Calculated properties

amorphous SiO2 with 4.1 OH per nm², reaction O-H* + RuO4 → O-RuO3(OH)*, 1.45 nm² cell, gas at 10 Pa by transition-state theory on HSE06-D3(BJ)//r2SCAN+rVV10 (remark: r2SCAN+rVV10 missed its lab check on sticking probabilities; one patch of a glass that a learned potential made; the slab has a lower form) → Arrhenius activation energy of the reaction from the adsorbed state (250 °C) 1.35 eV, log10 of the rate constant of the reaction from the adsorbed state in s⁻¹ (250 °C) -2.0, log10 of the forward rate per site in s⁻¹, ignoring the reverse reaction (250 °C) -7.4